First-principles data

crystal; symmetry; theory; average volume per atom [Å³/atom]
InAl2NP2; Imm2, #44; MACE-MPA-0 (machine-learned potential); 18.4
Mg3Zr2TaZn3Sn3; P-1, #2; HSE06; 19.1
Ga6AsP4Sb; P1; MACE-MPA-0 (machine-learned potential); 22.5
Zr6Sn2Ge; P-62m, #189; TM; 21.7
Hf2FeCoNi5; P-1; MACE-MPA-0 (machine-learned potential); 13.0
MoOCl4 (molybdenum oxytetrachloride); I4, #79; r2SCAN+rVV10; 22.8
La2Ir2RhHg; C2/m, #12; PET-MAD-S 1.6 (machine-learned potential); 20.2
Ca2Mg4Zn; R-3m, #166; r²SCAN; 25.3